Calculated properties

We ran HSE06 on r2SCAN geometries on an O atom (bonded to 3 In; 3.48 Å from the defect) at an O vacancy with one H 2.4 Å away (charge -1; as H on metal; the missing O was bonded to 1 In, 1 Ga and 2 Zn; the metals nearest to the vacant site are In at 1.7 Å, In at 1.9 Å, Ga at 2.5 Å, In at 2.5 Å and In at 3.4 Å) in amorphous In-Ga-Zn-O (In:Ga:Zn = 3:2:1) (remark: such values missed their lab check; a learned potential made the glass; it may ionize in a larger cell; metals trap two of the electrons, and in HSE06 such forms are almost never as stable as charge +1) and found that its ¹⁷O QCC (C_Q) is 4.20 MHz.
When the recoil ejection of Ti(OH) from the surface of hydroxylated anatase TiO2(001), with 4.7 terminal OH per nm² (1.28 nm² cell, 0 K, initial velocity along the outward normal given to the whole Ti(OH) unit, which is anchored by 4 Ti-O bonds and whose Ti sits 2.25 Å below the top atom) is calculated with r²SCAN, the mean d_Ti-O to the surface prior to the kick is 1.96 Å, the Ti-O bond length within the group before the kick is 1.76 Å, the O-H bond length within the group before the kick is 1.00 Å, the initial net Bader charge of the group is 1.77 e, the Bader effective charge of the struck titanium atom before momentum transfer is 2.22 e and the mean partial charge from Bader analysis on the oxygen attached to it before momentum transfer is -1.14 e.